Simulation summary

r²SCAN+U gives CaLa2FeO6 (C2/m) a net spin moment of 0.00 Bohr magnetons per atom.

r²SCAN+U gives Fe2SiO6 (P312) a net spin moment of 0.00 Bohr magnetons per atom.

r2SCAN gives LaVO2N (C2) a net spin moment of 0.00 Bohr magnetons per atom.

r²SCAN+U+rVV10 gives brownmillerite Ca2MnFeO5 a net spin moment of 0.00 Bohr magnetons per atom.

r²SCAN+U gives Be2MnF6 (C2/c) (remark: the magnetic order is undecided) a net spin moment of 0.56 Bohr magnetons per atom.

rev-vdW-DF2 predicts that PdSeS (P212121) has a net spin moment of 0.00 Bohr magnetons per atom.

r2SCAN gives Lu4Pt7Ge6 (Im-3m) a net spin moment of 0.00 Bohr magnetons per atom.

r2SCAN predicts that K3Cu3NiF12 (R-3m) has a net spin moment of 0.11 Bohr magnetons per atom.

r2SCAN gives GdReC2 (P63/mmc) a net spin moment of 1.74 Bohr magnetons per atom.

HSE06 gives Sc2(SeO3)3 (P63/m) a net spin moment of 0.00 Bohr magnetons per atom.

r2SCAN predicts that Na6VH8 (Fm-3m) has a net spin moment of 0.00 Bohr magnetons per atom.

PBE predicts that LaAuO3 (Pbcm) has a net spin moment of 0.00 Bohr magnetons per atom.